Computed values

1. FeIr₆Mo in P4/mmm, Nb on the Mo site, substitution level 1/4: PBEsol+DMFT (remark: not the ground state) max. long-lived d moment (PM state) 2.275 μB, largest equal-time local magnetic moment of any d shell 2.642 μB
2. CoGe₂O₆Sr in C2/c, (001)-oriented surface, thickness t = 5.3 Å: PBEsol+DMFT max. long-lived d moment (PM state) 2.917 μB, largest equal-time local magnetic moment of any d shell 2.934 μB
3. chalcopyrite CuAlSe2 in I-42d, Ru substituting for Al, 1 in 10: PBEsol+DMFT max. long-lived d moment (PM state) 0.905 μB, largest equal-time local magnetic moment of any d shell 1.618 μB
4. Mn in I4̄3m, substitutional Co (site 1 of 4), substitution level 1/29: PBEsol+DMFT max. long-lived d moment (PM state) 1.526 μB, largest equal-time local magnetic moment of any d shell 2.506 μB
5. As₂CaCo₄ in P4₂/mnm, (100)-oriented surface, thickness t = 14.4 Å: PBEsol+DMFT max. long-lived d moment (PM state) 1.013 μB, largest equal-time local magnetic moment of any d shell 1.634 μB, quasiparticle mass enhancement 2.099
6. K₂O₆RuSc in Fm3̄m, neutral Sc on the K site, 40 atoms per supercell: PBEsol+DMFT max. long-lived d moment (PM state) 1.215 μB, largest equal-time local magnetic moment of any d shell 1.987 μB
7. Ca₂O₃V in C2/m, Cr on the vanadium site, substitution level 1/8: PBEsol+DMFT max. long-lived d moment (PM state) 3.894 μB, largest equal-time local magnetic moment of any d shell 3.937 μB
8. Al₄Mn, slab model of the (110) surface, film thickness ~9 Å, {210}-oriented with respect to the parent cubic axes: PBEsol+DMFT max. long-lived d moment (PM state) 1.986 μB, largest equal-time local magnetic moment of any d shell 2.589 μB
9. Hf2VS3Se3 in P1, neutral Hf vacancy (next to 3 S and 3 Se), 36-atom cell: PBEsol+DMFT max. long-lived d moment (PM state) 0.273 μB, largest equal-time local magnetic moment of any d shell 1.819 μB
10. Rh₄Sc₂SnZn in R3̄m: PBEsol+DMFT max. long-lived d moment (PM state) 0.032 μB, largest equal-time local magnetic moment of any d shell 1.147 μB
11. S₄TiV in I4₁md: PBEsol+DMFT max. long-lived d moment (PM state) 0.568 μB, largest equal-time local magnetic moment of any d shell 1.873 μB, quasiparticle mass enhancement 1.397
12. Fe10Si in C2/m: PBEsol+DMFT max. long-lived d moment (PM state) 2.107 μB, largest equal-time local magnetic moment of any d shell 2.493 μB
13. Ge₂LaMnPd in I4̄m2, neutral Pd on the La site, 25 atoms per supercell: PBEsol+DMFT max. long-lived d moment (PM state) 3.523 μB, largest equal-time local magnetic moment of any d shell 3.678 μB
14. Fe₃Ti₂Zr in P4/mmm, (110)-oriented surface, thickness t = 4.2 Å: PBEsol+DMFT max. long-lived d moment (PM state) 0.569 μB, largest equal-time local magnetic moment of any d shell 1.827 μB, quasiparticle mass enhancement 1.538
15. Ba₃NaO₉Ru₂ in P6₃/mmc: PBEsol+DMFT (remark: not the ground state) max. long-lived d moment (PM state) 1.699 μB, largest equal-time local magnetic moment of any d shell 2.250 μB
16. CCrFe₂Sn in P4/mmm, Mn on the Cr site, 16.7% Mn doping: PBEsol+DMFT max. long-lived d moment (PM state) 1.241 μB, largest equal-time local magnetic moment of any d shell 2.252 μB
17. P₃Ti₄ in I4̄3d, neutral P on the Ti site, 28 atoms per supercell: PBEsol+DMFT max. long-lived d moment (PM state) 0.117 μB, largest equal-time local magnetic moment of any d shell 1.632 μB
18. SrRuO3 in R-3c, neutral Ru vacancy, 30-atom cell: PBEsol+DMFT max. long-lived d moment (PM state) 2.095 μB, largest equal-time local magnetic moment of any d shell 2.483 μB
19. NbVP in P31m, W substituting for V, 1 in 9: PBEsol+DMFT max. long-lived d moment (PM state) 0.237 μB, largest equal-time local magnetic moment of any d shell 1.853 μB
20. RhCo3 in Pm-3m, (311) surface, 4.3 Å film: PBEsol+DMFT max. long-lived d moment (PM state) 1.376 μB, largest equal-time local magnetic moment of any d shell 1.820 μB, quasiparticle mass enhancement 2.918
21. Co₂Fe₃Pt in P3̄m1: PBEsol+DMFT max. long-lived d moment (PM state) 2.471 μB, largest equal-time local magnetic moment of any d shell 2.723 μB
22. Co₂Fe₆NiPd₃ in P4mm: PBEsol+DMFT max. long-lived d moment (PM state) 2.723 μB, largest equal-time local magnetic moment of any d shell 2.886 μB
23. FePt₉Zr₂ in P4/mmm: PBEsol+DMFT (remark: not the ground state) max. long-lived d moment (PM state) 3.050 μB, largest equal-time local magnetic moment of any d shell 3.155 μB
24. MoNbO₄ in I4̄m2: PBEsol+DMFT max. long-lived d moment (PM state) 0.249 μB, largest equal-time local magnetic moment of any d shell 1.675 μB